DFT results

monoclinic ZrO2 (space group P21/c), Sn substitutional on Zr (Sn_{Zr}), charge +1, spin 1/2, about C1 symmetry, nucleus: Zr with 7 O at 2.04 to 2.25 Å, 2.22 Å from the atom with the most spin
functional: HSE06
remark: the isotropic part is numerically unsure by about 3 MHz; the isotropic part lacks core polarization
principal ⁹¹Zr hyperfine value (smallest in size): 9.24 MHz
principal ⁹¹Zr hyperfine value (middle in size): 10.1 MHz
principal ⁹¹Zr hyperfine value (largest in size): 11.2 MHz